Computed values

rev-vdW-DF2 run on bond cleavage in NH3* yielding NH2* and H* on the (111) facet of Rh after preadsorption of 1.9 C5H4Et per nm², periodic surface cell of 1.57 square nanometres (remark: this method missed its lab check on clean surfaces' barriers) finished: reaction barrier measured from the adsorbed reactant = 1.12 eV, Ea of the reverse step, with the products adsorbed apart as the reference = 1.14 eV, transition-state energy referenced to the vapour-phase reactant = 0.42 eV
r2SCAN+rVV10//rev-vdW-DF2 run on carbon-depositing step CCH2CHCCCHCHC* → CH2CHCCCHCHC* + C* on the (100) face of iridium (remark: the same calculation in rev-vdW-DF2 missed its lab check) finished: reaction barrier measured from the adsorbed reactant = 1.72 eV